1. ordered Ga₁.₅Al₀.₅TaSbO₈ [P1, No. 1]: r2SCAN meta-GGA magnetic moment 0.00 μB per atom